Hf2Nb2S7Te [Cm], arsenic dopant on a sulfur site (site 2 of 7), 1 out of 14 | vdW-DF2 (remark: doubtful: it includes the strain energy of another functional's geometry) | energy of substitution 1.74 eV
Au2Cu2Sn3Bi [P3m1], neutral tin antisite on the gold site (next to 3 Bi, 2 Cu and 3 Sn), simulation box of 32 atoms | r²SCAN | average outward relaxation of the first-neighbor shell around the defect 0.096 Å | largest host-atom relaxation distance 0.137 Å
TaRu3Ge2, (101) slab, around 11 Å in thickness, indices relative to the ordered structure's axes, outermost Ru exchanged for Ni | HSE | density of states N(E) averaged over approximately EF ± 0.2 eV 0.358 states/eV per atom
Ti4CrN5 [I4/mmm], (110) face, t_film = 8.4 Å | HISS (remark: not the ground state; doubtful: it includes the strain energy of another functional's geometry) | surface energy γ 1.26 J m-2
LaYGa2Al2 [P-3m1], (11-20) face, t_film = 8.6 Å | r²SCAN | mean nearest-neighbour distance 2.713 Å | extent of the slab's atomic coordinates along the surface normal 6.664 Å | separation of the closest pair of atoms 2.468 Å
H2P2ZrO6 [P-3], 2D sheet, 1 ML | HISS | IP 8.70 eV
CuAuSn [I4/mmm] | r²SCAN+SOC | theoretical bandgap energy 0.00 eV
Li3AlGa2O6 [Cm], (010) face, t_film = 4.6 Å | GW (G0W0@r²SCAN) | theoretical Eg^dir 5.797 eV
V6MnIn [Pm-3], copper dopant on a manganese site, 1 out of 4 | r²SCAN | energy of substitution 0.11 eV
Ga2Al2PSbAs2 [Pm] | GGA-PBEsol | longitudinal sound speed in the polycrystalline material 5.256 km s⁻¹ | aggregate shear-wave velocity VS 2.996 km s⁻¹ | Debye temperature (elastic) 345.9 K
TiPt5, (100) film, about 10 Å thick, with Cu for the outermost Pt | GGA-PBEsol | density of states N(E) averaged over approximately EF ± 0.2 eV 0.744 states/eV per atom
RbLi2BiCl6 [R-3] | r²SCAN-L (remark: doubtful: it includes the strain energy of another functional's geometry) | E_f -1.70 eV/atom
Cs2RbMnO4 [Imm2] | r²SCAN | E_f -1.85 eV/atom
Sr2Cu3Ga4Ge [P-4m2], silicon dopant on a gallium site (site 1 of 3), x_Si = 25% | r²SCAN+SOC | density of states N(E) averaged over approximately EF ± 0.4 eV 0.310 states/eV per atom
PbC2N2S2 [C2/c], neutral carbon monovacancy, simulation box of 28 atoms | HSE | theoretical largest gap near EF 1.991 eV | theoretical E_gap (HOMO-LUMO) 1.991 eV | M_tot per cell 2 μ_B | maximum local spin moment 0.547 μ_B
TaNbCu3Al3 [P4mm], neutral Al-on-Nb antisite, 32-atom cell | vdW-DF2 | density of states N(E) averaged over approximately EF ± 0.4 eV 0.545 states/eV per atom
V2O5 (vanadium pentoxide) [Cc], neutral oxygen monovacancy (site 4 of 5), supercell of 28 atoms, under vanadium-rich conditions | r²SCAN | defect formation enthalpy ΔHf -0.42 eV
SnGe5 [P21/m], (001) face, 10.1-Å-thick slab passivated with hydrogen | DFT-LDA | theoretical bandgap energy 0.00 eV
ordered Mg0.5Zn0.5O [Pmmn] | PET-OMAD-S+D3(BJ) (machine-learned potential) | K0 191 GPa
Ga4AlPSb4 [R3m], (11-20) face, t_film = 6.4 Å | r²SCAN | theoretical Eg^dir 0.555 eV
Ni6Au2Sn7Pb5 [Pm] | GGA-PBEsol | atomic volume 20.6 Å^3/atom
β′-Mg9Si5, bismuth dopant on a magnesium site (11-fold site), 1 out of 18 | HSE | energy of substitution 1.53 eV
trirutile Ta2VO6, zirconium dopant on a tantalum site, 1 out of 8 | HSE (remark: not the ground state; doubtful: it includes the strain energy of another functional's geometry) | energy of substitution -1.36 eV
Pt2NiAl3 [R3m], neutral aluminum self-interstitial, simulation box of 24 atoms | OFR2 | density of states N(E) averaged over approximately EF ± 0.4 eV 0.418 states/eV per atom
Mg11YCu [C2/m], lithium dopant on a magnesium site (next to 1 Cu, 9 Mg and 2 Y), x_Li = 9.09% | r²SCAN | lattice parameter along the a axis 5.668 Å | lattice constant b 14.10 Å | lattice parameter c 7.624 Å | average bond length at the dopant site (12 nearest neighbors) 3.107 Å | atomic volume change ΔΩ/Ω0 -1.385 %
MoPt2Cu [P4/mmm], (110) face, t_film = 5.8 Å | GGA-PBEsol | density of states N(E) averaged over approximately EF ± 0.2 eV 0.707 states/eV per atom
NaCl-type cerium monoxide, (001) face, t_film = 14.8 Å | MACE-MPA-0 (machine-learned potential) | surface energy γ 0.93 J m-2
Cr2InSe4 [I41/amd], Cd substituting for In, 1 in 4 | GGA-PBEsol | density of states N(E) averaged over approximately EF ± 0.4 eV 0.325 states/eV per atom | spin polarization near EF 32.56 % | M_tot per cell 25.39 μ_B | maximum local spin moment 3.049 μ_B
RhCo4Ga5 [P4/mmm], (110) surface, 6.1 Å film | DFT-LDA (remark: doubtful) | magnetic moment per atom 0.00 Bohr magnetons per atom
Pt3Te8 [R-3], neutral tellurium monovacancy (2-fold site), supercell of 33 atoms, under tellurium-rich conditions | GGA-PBEsol | defect formation enthalpy ΔHf 1.24 eV
Zr2Pt3Se10 [C2/m], 2D sheet, 1 ML | SG4 | theoretical bandgap energy 0.67 eV
WSi, (101) slab, around 11 angstroms thick, outermost silicon swapped out for aluminum | HSE | density of states N(E) averaged over approximately EF ± 0.2 eV 0.353 states/eV per atom